First-principles data

formula & symmetry & case & functional & mean transverse strain [%] \\
\hline
Nb$_{2}$CN & P3m1 & under uniaxial strain of -1% in the [1$\bar{1}$00] direction & PBE & 0.429 \\